Computed values

amorphous In-Ga-Zn-O (In:Ga:Zn = 5:1:3), O atom (bonded to 2 In and 2 Zn; 2.65 Å from the defect) at interstitial H (charge -1; as H on metal; nearest metals In at 2.0 Å, In at 2.0 Å, Zn at 2.6 Å, Zn at 3.0 Å and Ga at 3.2 Å) by LAK on r2SCAN geometries (remark: such values missed their lab check; a learned potential made the glass; usually not the lowest form at this charge) => ¹⁷O QCC (C_Q) -0.70 MHz
amorphous In-Ga-Zn-O (In:Ga:Zn = 2:3:1), O atom (bonded to 1 In and 2 Ga; 2.60 Å from the defect) at interstitial H (charge -1; as a hydroxyl; nearest metals Ga at 2.1 Å, Ga at 2.3 Å, In at 2.4 Å, Zn at 2.7 Å and Zn at 3.2 Å) by LAK on r2SCAN geometries (remark: such values missed their lab check; a learned potential made the glass; the structure isn't a minimum in HSE06; metals trap two of the electrons, and in HSE06 such forms are almost never as stable as charge +1) => ¹⁷O QCC (C_Q) 4.77 MHz
amorphous In-Ga-Zn-O (In:Ga:Zn = 5:1:6), O atom (of a hydroxyl; neighbours Zn at 2.07 Å (which has 4 O), In at 2.22 Å (6 O), In at 2.35 Å (6 O); H at 1.016 Å; 1.02 Å from the defect) at interstitial H (charge -1; as a hydroxyl; nearest metals Zn at 2.2 Å, Zn at 2.4 Å, In at 2.5 Å, Zn at 2.7 Å and In at 2.7 Å) by r2SCAN meta-GGA (remark: such values missed their lab check; a learned potential made the glass; it may ionize in a larger cell; metals trap two of the electrons, and in HSE06 such forms are almost never as stable as charge +1) => ¹⁷O QCC (C_Q) 3.50 MHz, η_Q 0.67
monoclinic HfO₂, complex formed by H at an interstitial site and In on the Hf site (Hᵢ–In_{Hf}), net magnetization 1 μB (q = +1), 0 μB (q = 0) by HSE06 hybrid DFT (remark: such barriers missed their lab check, and real ones can be far lower) => height of the crossing point above the initial-state minimum in the configuration coordinate diagram, electron capture at q = +1 1.68 eV
Ca2 Cd1 Pt2 (space group Immm) by PBEsol + Boltzmann transport (remark: the same calculation in r2SCAN missed its lab check) => electron-phonon resistivity at 373 K along [100] 10.9 μΩ·cm, ρ_ph along the b axis at 373 K 13.6 μΩ·cm, electron-phonon resistivity at 373 K along [001] 17.1 μΩ·cm, average electrical resistivity over crystal directions at 373 K, phonon scattering only 13.4 μΩ·cm
gaseous InCl2(hfac), name: dichloro(hexafluoroacetylacetonato)indium by ωB97X-D3(BJ) => E_ZPE 1.911 eV
dissociation step *RuH₂(PF₃)₂ → *RuH₂(PF₃) + *PF₃ on the (110) facet of RuAl terminated by both Al and Ru by harmonic transition-state theory on rev-vdW-DF2 (remark: this method missed its lab check on barriers; a bond is so stretched that an adsorbate may be little more than its pieces; a ligand is bound by another atom than usual) => decadic logarithm of the forward rate coefficient in s⁻¹ at 200 °C 12.4, decadic logarithm of the forward rate coefficient in s⁻¹ at 300 °C 12.5, decadic logarithm of the forward rate coefficient in s⁻¹ at 400 °C 12.5
O adatom on Ir(110) by transition-state theory on r2SCAN+rVV10 with PBEsol's prefactor (remark: this method missed its lab check on barriers; the program warned about an electronic state; the slab's magnetism may be an artefact) => hopping rate per path in the easiest direction at 25 °C 0.090 s⁻¹, hopping rate per path in the easiest direction at 100 °C 67 s⁻¹, hopping rate per path in the easiest direction at 250 °C 120000 s⁻¹, hopping rate per path in the easiest direction at 400 °C 8.1e+06 s⁻¹
Ge(111) with one F on each top Ge atom, etch step (*Ge)GeF3 + HCl(g) → *GeH + GeClF3(g) (HCl breaking the last Ge-Ge back bond; once the site has reacted with 2 F2), A = 1.25 nm² per surface cell by r2SCAN+rVV10 (remark: not checked against measurements; an adsorbed atom starts beneath the surface) => adsorption energy E_ads prior to reaction, with negative values for exothermic adsorption -0.30 eV, overall reaction energy at the most favorable site found, separated reactants to separated products -0.18 eV
S adatom on Ti(0001) by DFT (PBEsol) (remark: the program warned about an electronic state) => shortest distance to an Ti atom at the transition state of the lowest-barrier hop 2.38 Å, height above the topmost atom of the clean surface at the saddle point of the lowest-barrier hop 1.80 Å, abs(μ_spin) on the adatom (Hirshfeld, easiest-hop saddle) 0.01 μ_B
bixbyite In₂O₃, Cd on the In site (Cd_{In}), In sublattice position coordinated by 6 O atoms, mean separation 2.19 Å, total spin magnetization 1 μB (charge state 0), 0 μB (charge state -1) by HSE06 hybrid DFT (remark: the host also self-traps holes; such energies were too low in their lab check) => vertical luminescence energy for valence-band hole capture, initial defect charge -1 0.33 eV, vertical photoionization energy for hole emission from charge state 0 1.51 eV
Mo–O bond cleavage in MoO₂(OH)-OMoO₂OH (a cluster model of MoO₃) by Cl⁻ in aqueous solution, plus 3 explicit H2O, etchant conc. 1 M, route beginning with attachment of the incoming group to the metal by ωB97M-V/C-PCM//B3LYP-D4 (remark: this method missed its lab check; the change with temperature is unreliable; the vibrations don't confirm a saddle; the metal has fewer neighbors than in many solids, so may react far more easily than its film; the metal may hold too few waters; ωB97M-V's barriers on metals are below measured ones; forms with a further bridge, which can be much lower, were left out) => log10 of the Eyring rate constant per bond (s⁻¹) at 80 °C and 1 M etchant 4.6
alpha-quartz SiO2 (space group P3221), C on Si's site next to interstitial Cu, charge 0, C1 symmetry, local vibrational mode: the 2nd highest of 3, mainly a stretch of O-C by r2SCAN meta-GGA (remark: its lab check passed, but had no case like this) => harmonic frequency 1403 1/cm, harmonic vibrational wavenumber after ¹²C → ¹³C isotopic substitution of the defect's C 1377 1/cm, harmonic vibrational frequency with ¹⁸O substituted for ¹⁶O at an O site 1.29 Å from the defect C atom 1370 1/cm
periclase (MgO), Fe on the Mg site (Fe_{Mg}), charge 0, spin 2, about C2h symmetry, nucleus: O with 5 Mg at 2.06 to 2.10 Å and 1 Fe at 2.15 Å, 2.15 Å from the atom with the most spin, mean of 4 alike by HSE06 hybrid DFT => isotropic hyperfine interaction with the oxygen-17 nucleus -9.64 MHz, A_dip(¹⁷O) (A∥ = A_iso + 2A_dip) -1.87 MHz, quadrupolar coupling constant χ of oxygen-17 -0.73 MHz, quadrupolar asymmetry parameter η_Q 0.72, integrated spin magnetization in the atom's Voronoi volume 0.046 electrons, site-projected net spin of s character (PAW sphere) 0.004 electrons
monoclinic (P21/c) Hf0.75Zr0.25O2 with Sc on 12.5% of the cation sites and compensating vacancies on 3.12% of the O sites, stress-free, one quasi-random Hf21Zr7Sc4O62 cell by HSE06 on r2SCAN+rVV10 geometries (remark: not checked against measurements) => HOMO offset relative to the polar orthorhombic Pca2_1 phase, with levels aligned at the anions 0.05 eV, conduction-band offset relative to the polar Pca21 phase (anion-aligned) -0.25 eV
(CH₃)₃CNH₂ on Mo(110) with 1.7 preadsorbed C₆H₆ per nm², lateral cell area: 1.75 nm² by optB88-vdW//rev-vdW-DF2 (remark: the same calculation in rev-vdW-DF2 missed its lab check on clean surfaces) => chemisorption or physisorption energy (negative if bound) -1.27 eV
tetragonal SrTiO₃(001), SrO-ended, hydroxylated and restructured, bearing OH bridged between two Sr as well as lattice OH, with 6.6 OH nm⁻² replaced by F, reaction OH(surface) + HF(g) → F(surface) + H2O(g), A = 1.21 nm² per surface cell by RPBE//r2SCAN+rVV10 (remark: not checked against measurements) => cumulative average reaction energy up to this coverage, starting from zero -0.74 eV, avg. reaction energy, initial coverage 5.0 nm⁻², final coverage as stated -0.69 eV
Si₂H₆* dissociation to 2 SiH₃* on the Si termination of NbSi₂(10-12), precovered with 5.2 I per nm², lateral cell area: 1.53 nm² by optB88-vdW//rev-vdW-DF2 (remark: the same calculation in rev-vdW-DF2 missed its lab check on clean surfaces' barriers; the layer rearranges into a higher form than its reference, and a lower one may exist; any barrier to entering the layer is left out; no saddle, and the path may rise further) => highest energy on the proposed pathway, relative to the vapor-phase reactant 1.12 eV
hexagonal La₂O₃, complex formed by Ge on the La site and Al on the La site (Ge_{La}–Al_{La}), lowest-energy structure taken separately for each charge by r2SCAN meta-GGA (remark: not checked against measurements) => lowest eigenvalue of the elastic dipole tensor in charge state -1, with the Fermi level at the VBM (positive for lattice expansion) -19.3 eV, median eigenvalue of P_ij for q = -1 and E_F = E_v (positive = lattice expansion) -13.9 eV, elastic dipole tensor, max. principal value (q = -1, E_F at VBM, > 0 for expansion) -0.6 eV
polar orthorhombic (Pca21) Hf₀.₇₅Zr₀.₂₅O₂ with Ba on 6.25% of the cation sites and compensating vacancies on 3.12% of the O sites, fully relaxed, one Hf₂₃Zr₇Ba₂O₆₂ SQS, uniform shift-across (SA) switching path through Pbcm, O passing through the cation planes by DFT (PBEsol) (remark: the same calculation in r2SCAN+rVV10 missed its lab check; real films switch at far lower fields) => intrinsic coercive field for forward switching, from the steepest slope of the energy path 17.3 MV/cm, intrinsic coercive field from max. dE/dP along the path, backward switching 17.2 MV/cm
breaking of the Si-N bond by H₂PO₄⁻(aq) in SiN_x modeled as the cluster Si(NH₂)₂F-NHSiH₃, microsolvated by 3 extra waters, 1 mol/L etchant, associative route by ωB97M-V/SMD//B3LYP-D4 (remark: this method missed its lab check; no saddle was found, so a constrained structure stands in for it) => Gibbs free energy change from the isolated reactants to transition state 3 (silicon–nitrogen bond scission) at 25 °C 18.5 kJ/mol
4-atom iron cluster on the bare (0001) face of β-Si₃N₄, before reaction with the surface by rev-vdW-DF2 (remark: the same calculation in r2SCAN+rVV10 missed its lab check; an atom lies within the surface; the surface is metastable, as it has a lower form) => energy of the heaped or upright form relative to the flat-lying form -0.21 eV
amorphous In-Ga-Zn oxide (In:Ga:Zn = 1:4:1), O atom (bonded to 3 Ga; 3.71 Å from the defect) at an O vacancy (charge +2; the missing O was bonded to 3 In and 1 Ga; nearest metals In at 2.4 Å, In at 2.5 Å, In at 2.5 Å, Ga at 2.5 Å and Ga at 3.2 Å) by r2SCAN meta-GGA (remark: such values missed their lab check; a learned potential made the glass; includes a lasting rearrangement of the glass; the sign means little, as η is near 1) => ¹⁷O QCC (C_Q) -4.41 MHz, η_Q 0.94
the product complex of the gas-phase ligand exchange Mo(CH2CHCH2)Cp(CO)2 + TiCl4 → MoCpCl(CO)2 + Ti(CH2CHCH2)Cl3, singlet by r2SCAN-D4//ωB97X-D3(BJ) (remark: not checked against measurements) => relative enthalpy at 298 K (vs. separated reactants) 58.0 kJ/mol